{"formula": "SiH3SiHSiH3* dissociation to SiH3SiH* and SiH3* on the mixed Ni/Si termination of NiSi(010) (b < a < c setting)", "xc": "rev-vdW-DF2", "remark": "not checked against measurements; the surface itself rearranges; an adsorbate has partly split; a pose with a barely broken bond is lower", "energy of reaction with all species adsorbed separately [eV]": -0.51}
{"formula": "amorphous In-Ga-Zn-O (In:Ga:Zn = 5:1:3)", "case": "O atom (bonded to 3 In and 1 Zn; 3.57 Å from the defect) at interstitial H (charge -1; as H on metal; nearest metals In at 1.8 Å, In at 1.9 Å, Zn at 2.8 Å, Ga at 2.9 Å and Zn at 3.2 Å)", "xc": "LAK on r2SCAN geometries", "remark": "such values missed their lab check; a learned potential made the glass; usually not the lowest form at this charge", "oxygen-17 quadrupolar coupling C_Q [MHz]": 1.26}